Simulation summary

Within PBE, NiAgCu4 intermetallic (Pm, monoclinic) is found to have a near-Fermi-level density of states (DOS, window half-width ≈ 0.2 eV) of 0.391 states/eV per atom.
the europium germanide EuGe2 (P6/mmm, hexagonal) was studied in PBE (remark: doubtful), where its near-Fermi-level density of states (DOS, window half-width ≈ 0.2 eV) equals 0.372 states/eV per atom and its near-EF spin polarization equals 16.67 %.
Within r2SCAN+rVV10, ZnSiN2 (P-6m2) (on the lattice of ZnGeN2) is found to have a near-Fermi-level density of states (DOS, window half-width ≈ 0.2 eV) of 0.312 states/eV per atom and an avg. Fermi velocity vF of 4.218 10⁵ m/s.
In the lab, Cu (Fm-3m) shows a shear modulus of 48 GPa (fcc), a Young's modulus of 125 GPa (fcc, 298 K), a C11 of 168.4 GPa (cubic, single crystal, 298 K) and a C12 of 121.4 GPa (fcc). Within PBE+D3(BJ), fcc Cu is found to have a near-Fermi-level density of states (DOS, window half-width ≈ 0.2 eV) of 0.296 states/eV per atom, an avg. Fermi velocity vF of 11.01 10⁵ m/s, a Voigt–Reuss–Hill shear modulus of 60.65 GPa, a polycrystalline Young's modulus (Hill) of 161.9 GPa, an elastic stiffness c11 of 203.9 GPa and an elastic stiffness c12 of 142.8 GPa.